Computed values

Task: estimate the r²SCAN+rVV10 result for the monoclinic arsenic monoselenide(021) surface [P21/c].
Answer: specific surface energy 0.2 J/m2